DFT results

When monoclinic GeSiO2S2 in C2 (+0.75% shear strain between [010] and [100]) is calculated with GGA-PBEsol, the energy relative to the unstrained cell is 0.107 meV/atom and the shear stress is 0.244 GPa.